DFT-PBEsol gives a 6-atom Pt cluster on θ-TaN(0001), with a full layer of NH in the places of the next N (lowest flat-lying form) (remark: a lower flat form between the capping groups may have been missed; an idealized termination) a smallest Pt-Pt separation within the cluster of 2.44 Å, a shortest interatomic distance to H in the surface of 2.10 Å, a Σq_Bader over the cluster atoms of -0.72 e, a μ_spin(cluster), Hirshfeld of 0.0 Bohr magnetons and a cluster–substrate binding energy excluding the relaxation of the detached cluster (positive = bound) of 2.11 eV.